{"compound": "ordered InAs0.25P0.75", "space_group": "Cm, monoclinic", "method": "optB86b-vdW", "remark": "doubtful: it includes the strain energy of another functional's geometry", "formation energy referenced to the P63mc phases of InP and InAs [meV/atom]": 5.162}